Computed values

## O vacancy with added H and F near the interface of monoclinic HfO2(001) on amorphous SiO2, z = 0.2 Å into m-HfO2, with z = 0 at interface 1
HISS results
remark: one site in one model; the defect moves or rebonds away from this site; includes a wider rearrangement of the stack; not checked against measurements
passivation reaction energy (negative if exothermic) exchanging atoms with H2 molecules and F2 molecules (Fermi level at mid-gap of monoclinic HfO2): -3.21 eV
passivation reaction energy (negative if exothermic) from HF (Fermi level at mid-gap of monoclinic HfO2): -0.17 eV

## N vacancy with added H and F near the interface of Si3N4 on the polar faces of GaN, at a depth of 1.4 Å in GaN, measured from interface 1 between its Ga face (0001) and Si3N4
r²SCAN results
remark: one site in one model; not checked against measurements
passivation energy relative to molecular H2 and F2, EF at GaN mid-gap, negative when exothermic: -4.05 eV
passivation reaction energy (negative if exothermic) from HF (Fermi level at mid-gap of GaN): -1.23 eV